Calculated properties

Q: What does r²SCAN give for an O atom (bonded to 2 In and 2 Ga at 1.89 to 2.47 Å) in a-InGaZnO (In:Ga:Zn = 3:2:1) (defect-free, quenched sample 8) (remark: such values missed their lab check; a learned potential made the glass)?
A: The ¹⁷O C_Q is 3.97 MHz and the EFG tensor asymmetry is 0.81.

Task: estimate the HSE06//r2SCAN+rVV10 result for the removal of one surface atom as SiI(g) on I/Si(111), coverage 1.3 I nm⁻², adsorbed on the clean 2×2 adatom/rest-atom reconstruction (1.53 nm² cell) (remark: not checked against measurements; a rebuilt layer, which a real surface needn't reach; an upper bound).
Answer: removal energy at the easiest site found, with any ligands taken from the surface 6.16 eV

Q: What does r2SCAN+rVV10 with HSE06 band edges give for Fe(i) in hexagonal MoTe2 (remark: a lower state may be missing; less sure for a partly filled d or f shell; a charge may not be stable)?
A: The (0/1-) CTL above the VBM is 1.16 eV and the (0/1-) CTL below the CBM is 0.03 eV.

Q: What does r2SCAN with half a core hole give for an O atom (neighbours Zn at 1.97 Å (which has 4 O), Zn at 1.97 Å (4 O), Zn at 1.98 Å (4 O), Zn at 2.25 Å (4 O); 2.31 Å from the defect) at an O vacancy (charge 0; the missing O was bonded to 4 Zn; nearest metals Zn at 1.7 Å, Zn at 1.8 Å, Zn at 2.0 Å, Zn at 3.1 Å and Zn at 3.3 Å) in amorphous gallium zinc oxide with an atomic Ga:Zn ratio of 1:2 (1 eV broadening, energy scale calibrated to ZnO's measured peak) (remark: such values missed their lab check; a learned potential made the glass)?
A: The O K-edge absorption threshold (taken at a cross-section of 0.25 Mb) is 531.10 eV, the center of gravity of the O K-edge absorption from 528 to 548 eV is 538.36 eV, the E_peak (O K-edge XAS, peak 1 of 2) is 535.5 eV and the O K-edge absorption peak energy (2nd of 2 peaks) is 542.1 eV.

Q: What does r²SCAN give for a Ge(Ga)-C(O) pair in beta-Ga2O3 (charge 0, at a 3-fold site of O and a 4-fold site of Ga, C1 symmetry, local vibrational mode: the 2nd highest of 2) (remark: its lab check passed, but had no case like this; may lie within the host's longitudinal optical band)?
A: The change in harmonic wavenumber when the defect's carbon-12 atom is replaced by carbon-13 is -29.4 cm⁻¹.

Q: What does HSE06 at r2SCAN's lattice give for a N(i)-B(Ga) pair in wurtzite GaN [P63mc, No. 186] (charge 0, Cs symmetry, local vibrational mode: the highest of 10, an asymmetric N-N-B stretch)?
A: The harmonic wavenumber is 1359 cm⁻¹.

Q: What does rev-vdW-DF2//r2SCAN+rVV10 give for the reaction F* + SiMe3* → SiMe3F (ligand's removal by a reducing agent's fragment; following SiMe3F → SiMe3* + F*; the grafted Si is bonded to three Cu of the surface) on bare Cu(111) (0.88 nm² cell) (remark: not checked against measurements)?
A: The ΔE to the non-interacting products (reaction energy) is -0.71 eV, the reaction energy to the adsorbed products, before desorption is -1.03 eV and the product desorption energy is 0.32 eV.

Task: estimate the rev-vdW-DF2 result for the band of the bend of OH bonded to two Hf (mixed with the symmetric Hf-O stretch of O bonded to two Hf; the 5th highest in wavenumber of 5 such; one mode per cell) at the reacting site after the step O-H* + (O)2HfCl2* → (O)3HfCl* + HCl (earlier: HfCl4 binds at O-H and loses Cl as HCl, then the grafted group loses Cl as HCl to another O-H; one surface proton had also moved) on HfO2(001) (monoclinic, hydroxylated, 7.6 bridging OH/nm²) (1.1 nm² cell) (remark: not checked against measurements; the product may have lower forms; less sure, as it couples to atoms that were held).
Answer: infrared intensity per cell for polarization perpendicular to the surface 34 km/mol